Simulation summary

r2SCAN (on a learned potential's structures, which DFT didn't relax again where its forces were small, with any size correction from that potential's own relaxations) gives 1:2 ordered perovskite Ta2MgBa3O9 (ion: O, by: vacancy, charge: 0, directions: 3) an energy barrier for vacancy-mediated O migration in three dimensions (neutral cell) of 3.28 eV.